Computed values

calcium magnesium zinc fluoride (CaMgZnF₆) (space group P3̄1c) was studied in r2SCAN, where its average on-site IFC (Ca) equals 141 N/m, its average on-site IFC (Mg) equals 207 N/m, its average on-site IFC (Zn) equals 192 N/m and its average on-site IFC (F) equals 108 N/m.
Electrons in the conduction band of calcium bismuth telluride (CaBi₂Te₄) (space group R3̄m) was studied in HSE06 with spin–orbit coupling, where its Seebeck coefficient α for a doping density of 1e+18/cm³ at room temperature equals -223 μV/K, its Seebeck coefficient α for a doping density of 1e+19/cm³ at room temperature equals -88 μV/K and its Seebeck coefficient α for a doping density of 1e+20/cm³ at room temperature equals -35 μV/K.
Within r2SCAN+U, infinite-layer SrFeO₂ (space group P4/mmm) (600 K) is found to have a heat-carrier mean free path (median) of 3.8 nm, a median group velocity of heat-carrying phonons of 3.3 km/s and a median τ_ph (heat carriers) of 1.5 ps.
Within r2SCAN, SrBi₆O₄(PO₄)₄ (space group P1̄) is found to have an rms displacement u_rms of P along [100] at T = 298 K of 0.074 Å, a root mean square displacement (RMSD) of P along the crystallographic b axis at 298 K of 0.077 Å, a root-mean-square displacement of phosphorus along the c axis at 298 K of 0.079 Å, an rms displacement u_rms of O along [100] at T = 298 K of 0.102 Å, a root mean square displacement (RMSD) of O along the crystallographic b axis at 298 K of 0.105 Å and a root-mean-square displacement of oxygen along the c axis at 298 K of 0.102 Å.
CaCu(SeO3)2 (space group C2/c) (at 300 K) was studied in r2SCAN, where its cutoff frequency for 50% of the phonon heat transport equals 59 cm^-1 and its cutoff frequency for 90% of the phonon heat transport equals 173 cm^-1.
LiVO(PO4) (space group Pnma) was studied in r2SCAN+U, where its one-dimensional rms displacement of Li atoms at 298 K equals 0.128 Å, its one-dimensional rms displacement of V atoms at 298 K equals 0.062 Å, its one-dimensional rms displacement of P atoms at 298 K equals 0.061 Å and its one-dimensional rms displacement of O atoms at 298 K equals 0.086 Å.
Within r2SCAN, strontium palladium oxide (Sr₄PdO₆) (space group R3̄c) is found to have a maximum polar-mode LO frequency ω_LO of 566 cm^-1.
Within r2SCAN, YZnSn (space group P63/mmc) is found to have a TCR at room temperature of 0.35 % per K, a ρ(77 K) of 5.6 uOhm cm, a 8 nm wire resistivity at room temperature along the best of three axes of 71 uOhm cm, a current-weighted electron mean free path at room temperature of 18 nm, a τ_Drude (300 K) of 31 fs and an electronic thermal conductivity κ_e at room temperature estimated using the Wiedemann-Franz law of 23 W m-1 K-1.
terbium copper tin sulfide (Tb₃CuSnS₇) (space group P6₃) (300 K) was studied in r2SCAN, where its intragrain lattice thermal conductivity along a for a grain size of 100 nm equals 0.78 W m-1 K-1, its intragranular κ_lat along the b axis (grain size 100 nm) equals 0.78 W m-1 K-1 and its single-grain lattice thermal conductivity κ_l (c axis, 100 nm grain) equals 1.0 W m-1 K-1.
Within r2SCAN+rVV10, chromium selenide (CrSe₂) (space group R3m) (600 K) is found to have a lattice contribution to the thermal conductivity of 13 W m-1 K-1, a phonon thermal conductivity of the isotopically pure crystal of 13 W m-1 K-1, a lattice thermal conductivity of a polycrystal with 100 nm grains of 8.0 W m-1 K-1, a lattice component of thermal diffusivity of 6.4 mm²/s, an isochoric heat capacity per unit volume of 2.01 MJ/(m³ K) and a heat-capacity-weighted anharmonic linewidth (% of frequency) of 1.8.
Within r2SCAN+rVV10 and r2SCAN, Zn2P2Se6 (space group C2/m) is found to have an average energy of the polar longitudinal-optic modes of 19 meV.
PbAlO(BO₃) (space group Pnma) (600 K) was studied in r2SCAN, where its frequency ω at which the normalized cumulative κ_L of 100 nm grains reaches 50% equals 61 cm^-1 and its frequency ω at which the normalized cumulative κ_L of 100 nm grains reaches 90% equals 421 cm^-1.